First-principles data

[ωB97M-V//ωB97X-D3(BJ)] electron-attachment-induced cleavage of vapor-phase SiCl3I into neutral SiCl3 and the atomic iodine anion (remark: not checked against measurements): thermodynamic threshold energy at 0 K = 0.15 eV
[B2GP-PLYP-D3(BJ)//ωB97X-D3(BJ)] gas-phase dissociative electron attachment e⁻ + HtBu-amd → CH3C(NH)NC(CH3)3⁻ + tBu, parent molecule: N,N'-di-tert-butylacetamidine (remark: not checked against measurements): thermodynamic threshold energy at 0 K = 1.17 eV
[PBE0-D3(BJ)//ωB97X-D3(BJ)] gas-phase dissociative ionization e⁻ + IrCp(C2H4) → Ir(C2H4)⁺ + Cp + 2 e⁻ (remark: not checked against measurements): thermodynamic threshold energy at 0 K = 11.37 eV
[ωB97M-V//ωB97X-D3(BJ)] gas-phase ion-pair formation e⁻ + PhEt → CH2Ph⁺ + CH3⁻ + e⁻, parent molecule: ethylbenzene (remark: not checked against measurements): thermodynamic threshold energy at 0 K = 10.44 eV
[CCSD(T)//ωB97X-D3(BJ)] gas-phase dissociative electron attachment e⁻ + GeMe3(NH2) → GeMe2(NH2)⁻ + CH3 (remark: not checked against measurements): thermodynamic threshold energy at 0 K = 2.10 eV
[r2SCAN-D4//ωB97X-D3(BJ)] gas-phase DEA reaction CF3CF=CHF + e⁻ → CF3CCHF + F⁻, parent molecule: (Z)-1,2,3,3,3-pentafluoropropene (remark: not checked against measurements): thermodynamic threshold energy at 0 K = 1.78 eV
[CCSD(T)//ωB97X-D3(BJ)] the gas-phase dissociative electron attachment e⁻ + SO2 → SO⁻ + O (remark: not checked against measurements): thermodynamic threshold energy at 0 K = 4.43 eV
[PBE0-D3(BJ)//ωB97X-D3(BJ)] reaction WOBr4(g) + e⁻ → WOBr3⁺(g) + Br(g) + 2e⁻ (remark: not checked against measurements): thermodynamic threshold energy at 0 K = 9.91 eV
[B2GP-PLYP-D3(BJ)//ωB97X-D3(BJ)] CuCl⁻ formation from gaseous CuCl(NH3) by electron-induced dipolar dissociation with loss of NH3⁺ (remark: not checked against measurements): thermodynamic threshold energy at 0 K = 10.58 eV
[B2GP-PLYP-D3(BJ)//ωB97X-D3(BJ)] the gas-phase dissociative electron attachment e⁻ + Ta(allyl)Cl4 → TaCl4⁻ + allyl (remark: not checked against measurements; a ground state's spin is unsure): thermodynamic threshold energy at 0 K = 0.33 eV
[r2SCAN-D4//ωB97X-D3(BJ)] gas-phase dissociative ionization e⁻ + TiCpBr → TiCp + Br⁺ + 2 e⁻ (remark: not checked against measurements; a ground state's spin is unsure): thermodynamic threshold energy at 0 K = 16.73 eV
[PBE0-D3(BJ)//ωB97X-D3(BJ)] the gas-phase dissociative electron attachment e⁻ + ZrH2Cl → ZrHCl + H⁻ (remark: not checked against measurements; a structure keeps a stray imaginary mode): thermodynamic threshold energy at 0 K = 2.38 eV
[PBE0-D3(BJ)//ωB97X-D3(BJ)] gas-phase electron-impact dissociative ionization HfCl2I + e⁻ → Cl⁺ + HfClI + 2e⁻ (remark: not checked against measurements): thermodynamic threshold energy at 0 K = 18.22 eV
[ωB97M-V//ωB97X-D3(BJ)] gas-phase dissociative ionization e⁻ + Se(vinyl)Cl → SeCl + C2H3⁺ + 2 e⁻ (remark: not checked against measurements): thermodynamic threshold energy at 0 K = 11.46 eV
[B2GP-PLYP-D3(BJ)//ωB97X-D3(BJ)] gas-phase dissociative ionization e⁻ + SiHEt → SiEt⁺ + H + 2 e⁻ (remark: not checked against measurements): thermodynamic threshold energy at 0 K = 9.85 eV
[ωB97M-V//ωB97X-D3(BJ)] ionizing collision of an electron with a free AgH molecule yielding Ag + H⁺ + 2e (remark: not checked against measurements): thermodynamic threshold energy at 0 K = 15.82 eV
[r2SCAN-D4//ωB97X-D3(BJ)] electron-induced dipolar dissociation of gaseous SnH3(NH2) into SnH3⁺ and NH2⁻ (remark: not checked against measurements): thermodynamic threshold energy at 0 K = 10.12 eV
[B2GP-PLYP-D3(BJ)//ωB97X-D3(BJ)] reaction BClBr2(g) + e⁻ → BClBr⁺(g) + Br(g) + 2e⁻ (remark: not checked against measurements): thermodynamic threshold energy at 0 K = 11.38 eV
[r2SCAN-D4//ωB97X-D3(BJ)] gas-phase dissociative electron attachment e⁻ + SbH2(SiMe3) → SbH(SiMe3) + H⁻ (remark: not checked against measurements): thermodynamic threshold energy at 0 K = 2.04 eV
[PBE0-D3(BJ)//ωB97X-D3(BJ)] gas-phase dissociative ionization e⁻ + Mo(MeCp)(CO)2(NO) → Mo(CO)2(NO) + MeCp⁺ + 2 e⁻ (remark: not checked against measurements; the double hybrid and the other functionals disagree; a ground state's spin is unsure): thermodynamic threshold energy at 0 K = 12.81 eV
[ωB97M-V//ωB97X-D3(BJ)] Cl⁻ + InCl(OSiH3)⁺ ion-pair channel of gas-phase InCl2(OSiH3) under electron impact (remark: not checked against measurements): thermodynamic threshold energy at 0 K = 8.01 eV
[CCSD(T)//ωB97X-D3(BJ)] ionizing collision of an electron with a free PH molecule yielding P + H⁺ + 2e (remark: not checked against measurements): thermodynamic threshold energy at 0 K = 16.59 eV
[PBE0-D3(BJ)//ωB97X-D3(BJ)] gas-phase dissociative electron attachment e⁻ + BCl3(SMe2) → BCl3⁻ + Me2S (remark: not checked against measurements): thermodynamic threshold energy at 0 K = 0.16 eV
[ωB97M-V//ωB97X-D3(BJ)] gas-phase dissociative ionization e⁻ + n-Si4H10 → SiH3SiH2SiH2⁺ + SiH3 + 2 e⁻, parent molecule: tetrasilane (remark: not checked against measurements): thermodynamic threshold energy at 0 K = 9.96 eV
[ωB97M-V//ωB97X-D3(BJ)] the gas-phase dissociative electron attachment e⁻ + PH2(NMe2) → PH(NMe2) + H⁻ (remark: not checked against measurements): thermodynamic threshold energy at 0 K = 2.38 eV
[B2GP-PLYP-D3(BJ)//ωB97X-D3(BJ)] gas-phase dissociative electron attachment e⁻ + SiPhCl2 → SiPhCl + Cl⁻ (remark: not checked against measurements): thermodynamic threshold energy at 0 K = -0.28 eV
[PBE0-D3(BJ)//ωB97X-D3(BJ)] reaction SeOF3(g) + e⁻ → SeF3⁺(g) + O(g) + 2e⁻ (remark: not checked against measurements): thermodynamic threshold energy at 0 K = 11.52 eV
[B2GP-PLYP-D3(BJ)//ωB97X-D3(BJ)] gas-phase dissociative electron attachment e⁻ + Et2S2 → CH3CH2SSCH2CH2⁻ (as loosely held pieces) + H, parent molecule: diethyl disulfide (remark: not checked against measurements): thermodynamic threshold energy at 0 K = 2.05 eV
[B2GP-PLYP-D3(BJ)//ωB97X-D3(BJ)] gas-phase dissociative electron attachment e⁻ + SnMe3(acac) → SnMe2(acac) + CH3⁻, acac: acetylacetonato (remark: not checked against measurements): thermodynamic threshold energy at 0 K = 2.81 eV
[r2SCAN-D4//ωB97X-D3(BJ)] gas-phase dissociative ionization e⁻ + Mo(NtBu)2Br → Mo(NtBu)Br⁺ + NtBu + 2 e⁻ (remark: not checked against measurements): thermodynamic threshold energy at 0 K = 11.63 eV
[r2SCAN-D4//ωB97X-D3(BJ)] gas-phase ion-pair formation e⁻ + iPrCpH → C7H9⁺ (SMILES C[CH]C1=CC=CC1) + CH3⁻ + e⁻, parent molecule: 1-isopropylcyclopentadiene (remark: not checked against measurements): thermodynamic threshold energy at 0 K = 9.14 eV
[ωB97M-V//ωB97X-D3(BJ)] gas-phase electron-impact dissociative ionization CF2Cl2 + e⁻ → F⁺ + CFCl2 + 2e⁻: thermodynamic threshold energy at 0 K = 22.37 eV